Calculated properties

Task: estimate the r2SCAN meta-GGA result for an O atom (bonded to 2 In and 1 Ga; 3.28 Å from the defect) at an O vacancy holding two H (charge 0; as two H on metals; the missing O was bonded to 2 In, 1 Ga and 1 Zn; nearest metals In at 2.1 Å, Zn at 2.2 Å, Ga at 2.3 Å, In at 2.6 Å and Zn at 3.0 Å) in amorphous InGaZnO4 (remark: such values missed their lab check; a learned potential made the glass).
Answer: C_Q(¹⁷O) 5.16 MHz and η (EFG) 0.33